Compound, Space group, System, Theory, Remark, Result
wurtzite AlN, -, "(0001) film at -1% biaxial strain, single domain", DFT-r2SCAN, not checked against measurements, elastic constant C11 427 GPa; elastic constant C12 153 GPa; elastic constant C13 106 GPa; elastic constant C33 413 GPa; elastic constant C44 119 GPa
"PtCl(CO)* → PtCl* + CO* step on the Si-terminated PtSi(011) surface, indexed with b < a < c", -, -, optB88-vdW//rev-vdW-DF2, the same calculation in rev-vdW-DF2 missed its lab check, activation barrier from the adsorbed reactant 1.30 eV
Si(111) with one H on each top Si atom, -, "etch step (*Si)3SiH + HF(g) → (*Si)3SiF + H2(g) (HF replacing H), 1.15 nm² cell", HSE06-D3(BJ)//r2SCAN+rVV10, not checked against measurements, "adsorption energy before reaction (negative if bound) -0.13 eV; reaction energy (from the separated reactants to the separated products) -0.84 eV; reaction energy (from the separated reactants to the adsorbed products, before desorption) -0.90 eV; desorption energy of the gaseous product 0.06 eV"
H-terminated Si(001)-(2×1) with one subsurface P atom directly below the reaction site, -, "reaction BH3(g) + H* → BH2* + H2(g) (exchange with a surface group; the two bonds swap partners) at a surface Si atom, 2.36 nm² cell", rev-vdW-DF2//r2SCAN+rVV10, not checked against measurements; a higher saddle may lie on the way; the saddle covers only a later part of the step, activation barrier (from the adsorbed state) 0.63 eV; transition-state energy (relative to the separated reactants) -0.21 eV
surface reaction Al(CH₃CH(CH₂)CH₃)2Br(ads) → Al(CH₃CH(CH₂)CH₃)2(ads) + Br(ads) on Al₃Sc(111) with mixed Al/Sc termination, -, -, rev-vdW-DF2, "this method missed its lab check; no saddle, as the path falls straight to the products", energy of the proposed path's top above the adsorbed reactant 0.02 eV; energy of the proposed path's top relative to the gas-phase reactant -1.93 eV
asymmetric 48.2° grain boundary (5 -7 1)/(-1 -1 1) (Σ15) in bcc Mo, -, -, LAK + Landauer transport, the same calculation in r2SCAN missed its lab check, specific resistance 1.01 fΩ m²; mean electron reflection probability (incident from the (5 -7 1) grain) 53.3 %; mean electron reflection probability (incident from the (-1 -1 1) grain) 54.2 %; Landauer conductance per area 0.5326 ×10¹⁵ S/m²
non-crystalline InGaZnO₄ formed by cooling at 270 kelvin per picosecond, -, "O atom (bonded to 3 In and 1 Zn at 2.08 to 2.24 Å), defect-free, quenched sample 2", DFT-r2SCAN, such values missed their lab check; a learned potential made the glass, quadrupole coupling C_Q of ¹⁷O 3.81 MHz; field-gradient asymmetry η 0.21
otherwise bare Ge(001)-(2×1), -, "reaction SiH2* → SiH* + H* (decomposition of an adsorbed fragment; the group's H moves to a surface Ge atom that is bonded to its site) bridging neighbouring atoms of two dimers in one row (Ge and Ge), 2.56 nm² cell", transition-state theory on RPBE//r2SCAN+rVV10, r2SCAN+rVV10 missed its lab check on barriers, log10 of the rate constant of crossing the barrier in s⁻¹ (300 °C) 3.7; log10 of the rate constant of crossing the barrier in s⁻¹ (400 °C) 5.1; log10 of the rate constant of crossing the barrier in s⁻¹ (500 °C) 6.2
single C dopant replacing a host atom 1.8 Å under the Rh(100) surface, -, C relaxes off the site, RPBE on rescaled rev-vdW-DF2 geometries, the same calculation in rev-vdW-DF2 missed its lab check on pure metals, "substitution energy (C taken from gaseous CH4 minus 2 H2, Rh returned to solid Rh) 2.17 eV; segregation energy (from the like site 3.7 Å deep, negative if this site is favored) -1.46 eV"
(325̄2) twin boundary of WC (WC structure), -, -, DFT-PBEsol, not checked against measurements, work of separation 5.49 J/m²
4H-SiC, P63mc, "N on C's site next to interstitial F, 4H polytype, charge +1, spin 1/2, on the quasi-cubic site of C, about Cs symmetry, nucleus: Si with 4 C at 1.87 to 1.91 Å, 2.44 Å from the atom with the most spin", DFT-HSE06, this charge is never the stable one; the isotropic part lacks core polarization, isotropic ²⁹Si hyperfine coupling a -20.9 MHz; axial ²⁹Si hyperfine coupling b (A∥ = a + 2b) -0.28 MHz
GeH₄ on a suspended single layer of MoS₂, -, "coverage 0.72 per nm², intact", ωB97M-V//r2SCAN+rVV10, not checked against measurements, adsorption energy (negative if bound) -0.23 eV
alpha-GeTe, R3m, interstitial Zn, DFT-HSE06, a lower state may be missing; a further charge may be stable; this method missed its lab check, highest stable charge 2 e; lowest stable charge 0.00 e
monoclinic hafnium dioxide, -, Er at the Hf position (ErHf), DFT-HSE06, the host's gap may be too narrow; not checked against measurements; 4f levels left out, transition level above valence band (+1/-1) 0.80 eV; transition level below conduction band (+1/-1) 4.89 eV
reaction Ni(CO)4* → Ni(CO)3* + CO* on Al/Ni-terminated NiAl(110) precovered with 3.2 CH3 per nm², -, 0.94 nm² cell, RPBE//rev-vdW-DF2, it may split as it lands, activation barrier from the adsorbed reactant 0.02 eV
N vacancy in a stack of monoclinic HfO₂(010) sandwiched between TiN(001) electrodes, -, "4.2 Å inside the electrode from interface 1, at a site bonded to 6 Ti, 9.4×10¹³ per cm²", LAK, one site in one model; not checked against measurements, formation energy at the electrode's Fermi level (against N2 molecules) 2.67 eV
alpha-quartz silicon dioxide, -, "Pd interstitial (Pdᵢ), with the pure elements as reservoirs", rev-vdW-DF2 with HSE06 band edges, a lower state may be missing; not checked against measurements, formation energy with Fermi level in mid gap 3.70 eV; most stable charge with Fermi level in mid gap 1 e
gas-phase reaction BMe2(NEtMe) → BHMe2 + MeN=CHMe, -, -, transition-state theory on r2SCAN-D4//PBE0-D3(BJ), not checked against measurements, log10 of the high-pressure rate constant in s⁻¹ (200 °C) -11.3; log10 of the high-pressure rate constant in s⁻¹ (300 °C) -7.1; log10 of the high-pressure rate constant in s⁻¹ (400 °C) -4.0
gas-phase reaction B(SiH3)Cl2 → BCl2 + SiH3, -, -, a collision-limit estimate on r2SCAN-D4//PBE0-D3(BJ), not checked against measurements, log10 of an upper bound on the high-pressure rate constant in s⁻¹ (200 °C) -18.6; log10 of an upper bound on the high-pressure rate constant in s⁻¹ (300 °C) -12.3; log10 of an upper bound on the high-pressure rate constant in s⁻¹ (400 °C) -7.9
amorphous oxide of In and Ga in the atomic ratio 3:1, -, "O atom (bonded to 3 In and 1 Ga; 3.70 Å from the defect) at an O vacancy holding two H (charge 0; as two H on metals; the missing O was bonded to 1 In and 2 Ga; nearest metals Ga at 1.8 Å, In at 2.2 Å, Ga at 2.5 Å, Ga at 2.9 Å and Ga at 3.5 Å)", DFT-r2SCAN, such values missed their lab check; a learned potential made the glass, quadrupole coupling C_Q of ¹⁷O -2.54 MHz; field-gradient asymmetry η 0.63
gas-phase dissociation GeH3Me → GeH3 + CH3, -, -, ωB97M-V//ωB97X-D3(BJ), not checked against measurements, bond dissociation energy at 0 K 3.31 eV
Si₂N₂O glass, -, "one Ne atom, at one cell's lowest site, centred 2.45 Å from the nearest atom of the undisturbed glass, closest contact Ne to O 2.51 Å", PBE0-D3(BJ) on r2SCAN+rVV10 geometries, not checked against measurements; a learned potential made the glass, "solution energy (from the free gas, negative if bound) 0.20 eV"
gas-phase dissociation WO2(OMe) → WO(OMe) + O, -, -, CCSD(T)//ωB97X-D3(BJ), not checked against measurements, bond dissociation energy at 0 K 7.23 eV
substitutional nitrogen impurity (N_O) in amorphous In-Ga-Zn-O of composition In:Ga:Zn = 1:4:1, -, "at an O site originally bonded to Ga at 1.83 Å, Ga at 1.87 Å, In at 2.25 Å, Fermi level at the conduction band minimum, against ½N2 and ½O2", DFT-r2SCAN, "a learned potential made the glass; not checked against measurements, and a related check on crystals missed; a single hole may be bound too weakly; one site in one model", formation energy (charge 0) 4.52 eV
cyclo[CH(Si)CHCHCHCH] adsorbed on Si-terminated ZrSi2(021) (axes c < a < b), -, -, rev-vdW-DF2, -, net Bader charge on the adsorbate -0.18 e; work function change on adsorption (one adsorbate per 0.92 nm²) -0.53 eV; highest harmonic wavenumber of the adsorbate 3138 cm-1
clean NiO(100) slab, -, "reaction Ni* + 2 H(Me2amd)(g) → Ni vacancy holding 2 H + Ni(Me2amd)2(g) (Me2amd = N,N'-dimethylacetamidinate) at a top Ni atom (originally bonded to 5 O), 1.38 nm² cell", r2SCAN+rVV10, this method missed its lab check on which materials etch, overall reaction energy per atom removed 1.00 eV
gas-phase reaction MoOCl4 + Si(OH)2(OSiH3)2 → Mo(OSi(OH)(OSiH3)2)(OH)Cl4, -, second reactant: a molecular model of a geminal silanol; surface modeled: silica, PW6B95-D3(BJ)//ωB97X-D3(BJ), not checked against measurements, reaction enthalpy at 298 K 23.4 kJ/mol
amorphous oxide of In and Zn in the atomic ratio 5:1, -, "O atom (bonded to 4 In; 3.57 Å from the defect) at interstitial H (charge -1; as H on metal; nearest metals In at 1.9 Å, In at 2.0 Å, In at 2.2 Å, In at 3.2 Å and Zn at 3.3 Å)", LAK on r2SCAN geometries, such values missed their lab check; a learned potential made the glass; usually not the lowest form at this charge, quadrupole coupling C_Q of ¹⁷O 2.50 MHz
an isolated pair of neutral F and Re atoms, -, "lowest electronic state found, the interaction energy over the bare nuclei's repulsion", scalar-relativistic r2SCAN, not checked against measurements, screening function (0.2 Å apart) 0.216; screening function (0.25 Å apart) 0.166; screening function (0.3 Å apart) 0.129; screening function (0.35 Å apart) 0.0996; screening function (0.4 Å apart) 0.0784; screening function (0.45 Å apart) 0.0628
rhodium aluminide, Pm3̄m, "γ-line for a rigid shift of 1/2[11̄1] on the (110) plane, under 3% compressive strain along the plane's normal, counting the work against that constant stress", DFT-r2SCAN, not checked against measurements; the energy rises all the way to the end, unstable stacking fault energy (relaxed only along the normal) 1673 mJ/m²; fraction of the slip at the energy's maximum (relaxed only along the normal) 1
amorphous Al₂O₃ with one added Sr atom, -, "charge +2, mean over cells", DD-PBE0 on r2SCAN geometries, not checked against measurements; a learned potential made the glass; a lower path may be missing, barrier to migrate 10 Å from its lowest site 4.10 eV
I2 adsorbed on Si-terminated tetragonal WSi2(112), -, -, r2SCAN+rVV10//rev-vdW-DF2, "the same calculation in rev-vdW-DF2 missed its lab check on binding energies; some starts fell apart, so it may be short-lived", harmonic free energy of adsorption at 10 Pa (200 °C) -0.23 eV; harmonic free energy of adsorption at 10 Pa (300 °C) 0.00 eV; harmonic free energy of adsorption at 10 Pa (400 °C) 0.23 eV